formula & case & functional & remark & result \\
\hline
NH2NH adsorbed on Mo(111) & - & rev-vdW-DF2 & this method missed its lab check & formation energy (reference species: NH3(g), H2(g)) -0.17 eV \\
cyclo[CCCHCHCH](ads) on CoAl(110), Al/Co-terminated & - & rev-vdW-DF2 & this method missed its lab check & formation energy (reference species: CH4(g), H2(g)) 5.87 eV \\
WO(OH) adsorbed on W(110) & - & optB88-vdW//rev-vdW-DF2 & the same calculation in rev-vdW-DF2 missed its lab check & ΔE_f (vs. W(s), H2O(g), H2(g)) -2.32 eV \\
Ir(CH2CHCH)(CO)3 adsorbed on Al/Ir-terminated IrAl(110) & - & optB88-vdW//rev-vdW-DF2 & the same calculation in rev-vdW-DF2 missed its lab check & E_f (vs. Ir(s), CH4(g), H2O(g), H2(g)) 6.64 eV \\
Ru(OH) adsorbed on Al-terminated RuAl(100) & - & r2SCAN+rVV10//rev-vdW-DF2 & the same calculation in rev-vdW-DF2 missed its lab check & ΔE_f (vs. Ru(s), H2O(g), H2(g)) 0.92 eV \\
Cl-for-O substitution in amorphous In-Zn oxide with 2 In to every 1 Zn & at an O site originally bonded to In at 2.10 Å, In at 2.18 Å, In at 2.26 Å, In at 2.26 Å, Fermi level at the conduction band minimum, against ½Cl2 and ½O2 & r2SCAN & a learned potential made the glass; not checked against measurements; one site in one model; the ion has left its site, so it's more like an interstitial near a neutral vacancy; in a larger cell the conduction band may take its electrons & formation energy at charge -1 2.71 eV \\
surface-bound Mo(NH2)(CO)5 on (001)-oriented, Mo/N-terminated beta-phase Mo2N & - & r2SCAN+rVV10//rev-vdW-DF2 & the same calculation in rev-vdW-DF2 missed its lab check & formation energy (reference states: Mo(s), CH4(g), H2O(g), NH3(g), H2(g)) 6.75 eV \\
CHCHCO/Co(0001) adsorption system & - & RPBE//rev-vdW-DF2 & the same calculation in rev-vdW-DF2 missed its lab check & formation energy (gas-phase references: CH4, H2O, H2) 5.06 eV \\
CH2CH adsorbed on the Si-terminated TiSi(210) surface (b < c < a) & - & rev-vdW-DF2 & this method missed its lab check & formation energy (reference species: CH4(g), H2(g)) 1.67 eV \\
N(ads) on Cu(111) & - & optB88-vdW//rev-vdW-DF2 & the same calculation in rev-vdW-DF2 missed its lab check & formation energy (reference species: NH3(g), H2(g)) 2.09 eV \\
Hf(HCl)(NH2)Cl3 adsorbed on Hf/N-terminated HfN(100) & - & optB88-vdW//rev-vdW-DF2 & the same calculation in rev-vdW-DF2 missed its lab check; the program warned about an electronic state; some starts fell apart, so it may be short-lived & E_f (vs. Hf(s), HCl(g), NH3(g), H2(g)) -10.02 eV \\
interstitial N2 molecule in amorphous In-Ga-Zn oxide (In:Ga:Zn = 2:1:2) & at a site beside a void where it rests at charge 0 as an N2 molecule, with N bonded to Zn at 2.34 Å, and N bonded to no metal, Fermi level at the conduction band minimum, against N2 gas & HSE06 & a learned potential made the glass; not checked against measurements; without dispersion; one site in one model & formation energy at charge 0 1.68 eV \\
star-C4 adsorbed on Ru/Si-terminated CsCl-type RuSi(110) & star-C4: three bare carbon atoms around a fourth & r2SCAN+rVV10//rev-vdW-DF2 & the same calculation in rev-vdW-DF2 missed its lab check & formation energy (reference species: CH4(g), H2(g)) 9.45 eV \\
surface-bound SiClN(CH3)2 on silicon-terminated Mo3Si(110) & - & r2SCAN+rVV10//rev-vdW-DF2 & the same calculation in rev-vdW-DF2 missed its lab check & formation energy with gas-phase CH4, NH3, SiH4, HCl and H2 molecules as reference -0.66 eV \\
Nb(N(CH3)2)2(ads) on NbSi2(10-12) (Si termination) & - & rev-vdW-DF2 & this method missed its lab check & E_f (vs. Nb(s), CH4(g), NH3(g), H2(g)) 1.42 eV \\
Al(CH3O)Cl adsorbed on Al-terminated Al3Ta(110) & - & r2SCAN+rVV10//rev-vdW-DF2 & the same calculation in rev-vdW-DF2 missed its lab check & formation energy (reference states: Al(s), CH4(g), H2O(g), HCl(g), H2(g)) -2.33 eV \\
W(cyclo[CCHCHCHCHCH])(C6H6) adsorbed on Si-terminated tetragonal WSi2(112) & - & RPBE//rev-vdW-DF2 & the same calculation in rev-vdW-DF2 missed its lab check & ΔE_f (vs. W(s), CH4(g), H2(g)) 15.55 eV \\
one F atom replacing one O atom in a-InGaZnO4 at a reduced density of 4.75 g/cm³ & mean over sites, Fermi level at the conduction band minimum, against ½F2 and ½O2 & DD-PBE0 & a learned potential made the glass; not checked against measurements & formation energy at charge +1 -0.01 eV \\
interstitial hydrogen near the interface between amorphous HfO2 and the underlying amorphous InGa3Zn2O8 & 0.9 Å into the amorphous InGa3Zn2O8 from interface 1, bonded to 1 O at charge +1, bonded to 1 O at charge -1, Fermi level at the VBM of amorphous InGa3Zn2O8, against H2 molecules & HISS & one site in one model; includes a wider rearrangement of the stack; the H stays a proton, with its electrons on the stack's own atoms; not checked against measurements & formation energy of the defect with charge q = 0 1.66 eV; formation energy of the defect with charge q = -1 5.12 eV \\
CHC(O)NC/Ru(10-15) adsorption system & - & rev-vdW-DF2 & this method missed its lab check & formation energy w.r.t. CH4(g) + NH3(g) + H2O(g) + H2(g) 3.77 eV \\
H interstitial defect in the vicinity of the orthorhombic HfO2(100)/a-SiO2 interface & 0.8 Å into the amorphous SiO2 from interface 2, bonded to 1 O at charge +1, bonded to 2 Hf at charge -1, Fermi level at the VBM of orthorhombic HfO2, against H2 molecules & HISS & one site in one model; not checked against measurements & formation energy of the defect with charge q = +1 -4.72 eV \\
CH2CNHC/Ni(111) adsorption system & - & RPBE//rev-vdW-DF2 & the same calculation in rev-vdW-DF2 missed its lab check & formation energy (gas-phase references: CH4, NH3, H2) 5.85 eV \\
AlHCl/Ir(111) adsorption system & - & RPBE//rev-vdW-DF2 & the same calculation in rev-vdW-DF2 missed its lab check; a bond is so stretched that an adsorbate may be little more than its pieces & formation energy from bulk Al and gaseous HCl -3.23 eV \\
RhCl(CO)/Rh(111) adsorption system & - & r2SCAN+rVV10//rev-vdW-DF2 & the same calculation in rev-vdW-DF2 missed its lab check; the slab's lower magnetic state isn't used & formation energy (reference states: Rh(s), CH4(g), H2O(g), HCl(g), H2(g)) 0.37 eV \\
a-InGaZnO (In:Ga:Zn = 3:1:2) with one O atom replaced by N & at an O site originally bonded to In at 2.08 Å, In at 2.16 Å, In at 2.20 Å, In at 2.28 Å, Fermi level at the conduction band minimum, against ½N2 and ½O2 & DD-PBE0 & a learned potential made the glass; not checked against measurements, and a related check on crystals missed; one site in one model & formation energy at charge +1 6.38 eV; formation energy at charge -1 3.45 eV \\
Mo(cyclo[CCHCHCHCHCH]) adsorbed on Si-terminated Mo5Si3(110) & - & rev-vdW-DF2 & this method missed its lab check & ΔE_f (vs. Mo(s), CH4(g), H2(g)) 6.22 eV \\
a-InGaZnO (In:Ga:Zn = 3:2:1) with one O atom replaced by F & at an O site originally bonded to Ga at 1.84 Å, In at 2.08 Å, In at 2.11 Å, Fermi level at the conduction band minimum, against ½F2 and ½O2 & r2SCAN & a learned potential made the glass; not checked against measurements; one site in one model; in a larger cell the conduction band may take its electrons; includes a lasting rearrangement of the glass & formation energy at charge -1 1.03 eV \\
NH adsorbed on Si-terminated C49-TiSi2(021) (axes a < c < b) & - & r2SCAN+rVV10//rev-vdW-DF2 & the same calculation in rev-vdW-DF2 missed its lab check & formation energy (reference species: NH3(g), H2(g)) -0.83 eV \\
cyclo[CH(SiH2)CHCHCHCH] adsorbed on Mo/Si-terminated tetragonal MoSi2(110) & - & r2SCAN+rVV10//rev-vdW-DF2 & the same calculation in rev-vdW-DF2 missed its lab check & formation energy (gas-phase references: SiH4, CH4, H2) 4.34 eV \\
N-for-O substitution in amorphous In-Ga oxide with 1 In to every 2 Ga & at an O site originally bonded to Ga at 1.89 Å, Ga at 2.10 Å, In at 2.21 Å, In at 2.24 Å, Fermi level at the conduction band minimum, against ½N2 and ½O2 & HISS & a learned potential made the glass; not checked against measurements, and a related check on crystals missed; a single hole may be bound too weakly; one site in one model & formation energy at charge 0 4.62 eV \\
single O2 molecule in an interstitial position in amorphous In2O3 & at a site beside a void where it rests at charge 0 as a triplet O2 molecule, with O bonded to no metal, and O bonded to no metal, Fermi level at the conduction band minimum, against O2 gas & HSE06 (relaxed in HSE06) & a learned potential made the glass; not checked against measurements, and a related check on crystals missed; without dispersion; one site in one model; includes a lasting rearrangement of the glass & formation energy at charge -2 1.25 eV \\
CH3CH2C adsorbate on Al-terminated γ-TiAl (110) & - & r2SCAN+rVV10//rev-vdW-DF2 & the same calculation in rev-vdW-DF2 missed its lab check; the slab's lower magnetic state isn't used & formation energy (reference species: CH4(g), H2(g)) 2.25 eV \\